Computed values

Task: estimate the r2SCAN+U result for Ba8Ca8CrMo7F56 in P1 (anion: F).
Answer: energy of hydrolysis to HF 0.29 eV per H₂O